1. a-Al2O3 with a Sr3Pd metal gate: r2SCAN (remark: a learned potential made the glass) work function of the parted electrode 2.55 eV
2. a-HfO2 with a Nb3Ni metal gate: r2SCAN (remark: a learned potential made the glass) work function of the parted electrode 3.93 eV, unrelaxed work of separation 2.90 J/m²